Calculated properties

When Mn₄IrGa (Amm2) is calculated with r²SCAN, the volume is 14.0 Å³ per atom.
When BiSi₂Se₆ (P2₁) is calculated with r2SCAN+rVV10, the net magnetic moment μ is 0.00 Bohr magnetons per atom.
We ran HSE06 on Cs₅PtAu₃ (P6₃/mmc) and found that its calculated smallest valence-to-conduction band separation at the same k-point is 1.81 eV and its calculated E_gap with SO coupling is 1.32 eV.
When KTi₂F₇ (I4/mmm) is calculated with r²SCAN, the density ρ is 3.50 g/cm^3, the formation energy with respect to competing phases is 55 meV per atom and the cohesive energy of the solid is 5.15 eV/atom.
We ran diffusion Monte Carlo on cohesion (with LDA's fixed nodes, against r2SCAN) on LiBe₃O₂(BO₃) (P2₁) and found that its change in cohesive energy on going from DFT to diffusion QMC is -0.10 eV/atom.
We ran r2SCAN+rVV10 on La2ZnNiS5 (Pbcm) and found that its net magnetic moment μ is 0.00 Bohr magnetons per atom.
When the (110) surface of Fe5Si2B (I4/mcm) is calculated with r²SCAN, the surface energy per unit area is 2.19 J/m².
We ran r2SCAN+D4 on Si(CN)F₃ (R3m) and found that its formation enthalpy is -1.98 eV/atom.
When the (001) surface of Zr3RuO (Cmcm) is calculated with r²SCAN, the surface energy per unit area is 1.74 J/m².
When a (011̄1) slab of Ni₂Pd₂Au (P3̄m1) is calculated with r²SCAN, the WF is 4.96 eV.
We ran r²SCAN on CuIrO₃ (P2/m) (remark: the magnetic order is undecided) and found that its max. atomic moment is 0.50 μ_B, its saturation magnetisation μ_0M_s is 0.02 T, its absolute spin polarisation at the Fermi level is 23 % and its energy change from FM to the most stable non-FM ordering is -15 meV per magnetic atom.
When Cu₂MnSnO₄ (C2/m) is calculated with r2SCAN+U, the density ρ is 5.78 g/cm^3 and the formation energy with respect to competing phases is 50 meV per atom.
In the lab, MgAlBO4 (Pnma) shows a density of 3.48 g/cm³ (sinhalite, single crystal, natural gem, some iron). When MgAlBO4 (Pnma) is calculated with r²SCAN, the density ρ is 3.46 g/cm^3, the formation energy with respect to competing phases is -12 meV per atom and the cohesive energy of the solid is 6.29 eV/atom.
When VCrGe2 (P21/m) is calculated with r²SCAN, the calculated energy band gap is 0.00 eV.
When BaNb2Ni (P4bm) is calculated with r²SCAN (remark: the magnetic order is undecided), the net magnetic moment μ is 0.01 Bohr magnetons per atom.
When Sn₂SiO₆ (P2₁/c) is calculated with r2SCAN+rVV10, the volume is 11.4 Å³ per atom.
We ran r²SCAN on V₄Pt₅Ge₅ (I4̄) and found that its volume is 17.7 Å³ per atom.
When PdRuMoO6 (P1) is calculated with r²SCAN, the volume is 11.5 Å³ per atom.
We ran r²SCAN on a (010) slab of beta-CaB₄O₇ and found that its surface energy per unit area is 0.95 J/m².
We ran r²SCAN on Ba2Sb2Te5 (P21/c) and found that its G is 12 GPa and its Young's modulus (Y) is 29 GPa.
When a (010) slab of GaTi₄SbO₁₂ (P2₁2₁2) is calculated with r²SCAN, the surface energy per unit area is 1.32 J/m².
When WMo₂N₃ (Cm) is calculated with r²SCAN, the density ρ is 10.66 g/cm^3, the formation energy with respect to competing phases is 44 meV per atom, the cohesive energy of the solid is 6.09 eV/atom and the density of states at the Fermi level is 0.11 per eV per atom.
When Cs₂BaTe₂O₈ (Cm) is calculated with diffusion Monte Carlo on cohesion (with LDA's fixed nodes), the diffusion Monte Carlo cohesive energy is 3.85 eV/atom.
We ran r2SCAN+rVV10 on ScP3N6 (P21) (no spin) and found that its density ρ is 3.39 g/cm^3 and its cohesive energy of the solid is 5.33 eV/atom.